{"compound": "SrPb2NpO6", "space_group": "R3", "method": "DFT-r2SCAN", "total magnetic moment per atom [Bohr magnetons per atom]": 0.10}
{"compound": "ClHHgO4", "space_group": "Pbcm, #57", "method": "r2SCAN+rVV10", "electric field gradient V_zz at H [×10²¹ V/m²]": 3.13, "EFG asymmetry parameter η at the H site": 0.11, "size of the H NMR quadrupolar coupling C_Q [MHz]": 0.216, "max. NQR freq. (H) [MHz]": 0.168, "electric field gradient V_zz at Cl [×10²¹ V/m²]": -28.8, "EFG asymmetry parameter η at the Cl site": 0.02}
{"compound": "NaScP2S6", "space_group": "Fdd2", "method": "r2SCAN shifted to the HSE06 gap", "a-axis refractive index at 589 nm": 2.15, "refractive index at 589 nm for light polarized along b": 2.23, "refractive index n in the crystallographic c direction at λ = 589 nm": 2.34}
{"compound": "AgMg3Sc2", "space_group": "Pmm2, #25", "method": "DFT-r2SCAN", "mean Bader atomic volume of scandium [Å^3]": 17.3, "mean Bader atomic volume of magnesium [Å^3]": 14.2, "mean Bader atomic volume of silver [Å^3]": 37.9}
{"compound": "NbScZn8Zr2", "space_group": "R3m, #160", "method": "DFT-r2SCAN", "calculated band gap E_g [eV]": 0.00}
{"compound": "Br5K2Pr", "space_group": "Pnma, #62", "method": "r2SCAN+rVV10", "elastic modulus c11 [GPa]": 29.3, "elastic modulus c12 [GPa]": 15.6, "elastic modulus c13 [GPa]": 10.6, "elastic modulus c22 [GPa]": 45.2, "elastic modulus c23 [GPa]": 17.6, "elastic modulus c33 [GPa]": 34.6}
{"compound": "Hf2SbAs", "space_group": "P63/mmc", "method": "DFT-r2SCAN", "N(E_F) [per eV per atom]": 0.23}
{"compound": "2H-niobium(IV) telluride", "method": "r2SCAN+rVV10", "real permittivity ε′ at 633 nm": 15, "imaginary relative permittivity (2nk) at 633 nm": 8.3}